formula, space group, functional, result
Cm₂SCl₄, "C2/c, #15", DFT (r2SCAN), electron effective mass for density of states calculations 31 m0; electron effective density of states (Nc) at room temperature 4.4e+21 per cm³; spacing of the two lowest conduction bands in the spin channel of the CBM 0.00 eV; hole effective mass 3.9 m0; density-of-states mass md* for holes 5.7 m0; Nv at room temperature 3.4e+20 per cm³
BaMo(PO4)2, P-3, r2SCAN+U, electron effective mass for density of states calculations 3.9 m0; electron effective density of states (Nc) at room temperature 1.9e+20 per cm³; spacing of the two lowest conduction bands in the spin channel of the CBM 3.27 eV; exchange splitting between the conduction band minima of the two spin channels 1.23 eV; hole effective mass 4.4 m0; density-of-states mass md* for holes 5.9 m0